Ta on Al's site in wurtzite AlN (P63mc) (net spin 0 μB at charge +2 and 1 μB at charge +1) was studied in HISS (remark: from an extrapolated curve; such barriers missed their lab check, and real ones can be far lower), where its classical capture barrier from the configuration-coordinate curves (electron capture at charge +2) equals 1.40 eV.